Simulation summary

Calculations on Hg4S2TeSe [P-4m2] (+3.6% biaxial strain in the (110) plane) with DFT (PBEsol) yield an energy relative to the unstrained cell of 8.306 meV/atom and a mean in-plane stress, positive in tension of 1.312 GPa. With RPBE, we obtain for a sheet of RuNiCl6 (-0.5% biaxial strain in its plane) an electron affinity of 5.73 eV. Calculations on 4H-silicon carbide (ε_biax = +2.4% in the (0001) plane) with DFT (PBEsol) yield a calculated band gap of 1.95 eV. As measured, unstrained SiC (4H, P63mc) has a band gap of 3.26 eV (indirect). With r2SCAN meta-GGA, we obtain for WCrO6 [Cmmm] a formation energy of -1.70 eV/atom. Calculations on Cs2AuBiBr6 [P4/mmm, #123] (pressure: 4 GPa) with DFT (PBEsol) yield a lattice constant a of 5.421 Å, a lattice constant c of 10.86 Å, a density of 5.990 g/cm³, a mean distance to the nearest neighbour of 2.880 Å, a shortest distance from Au to its first shell of neighbours of 2.664 Å and a longest distance from Au to its first shell of neighbours of 2.710 Å. With GFN1-xTB (tight binding), we obtain for ZrTiS4 [P-4m2, #115] (pressure: 4 GPa) a volume of 17.8 Å³/atom. With MEAM (force field), we obtain for MnFe2Ni2 [P4/mmm, #123] (uniaxial strain ε = -0.75% along [001]) a volume of 11.6 Å³/atom. Calculations on cubic germanium telluride [Fm-3m, #225] with DFT-LDA yield a formation energy of -0.09 eV/atom. In experiments on GeTe (R3m), the formation enthalpy is -7.8 kcal/mol (298 K). Calculations on GeSiN2O [Cc] (Cc order with 71% unlike pairs) with DFT (PBEsol) yield a density of 3.729 g/cm³ and a mean distance to the nearest neighbour of 1.699 Å. With GLLB-SC, we obtain for YInSc5N7 [Cm, #8] (ε_biax = -1% in the (001) plane) a calculated smallest direct gap of 2.317 eV. Calculations on Na2H4NiSe2O10 [P-1, #2] (ε_biax = -1% in the (100) plane) with r²SCAN0 yield a largest spin moment on one atom of 1.794 μB. With HSE06@PBE, we obtain for Sr2BN2Cl [R-3m, #166] a calculated band gap of 3.60 eV.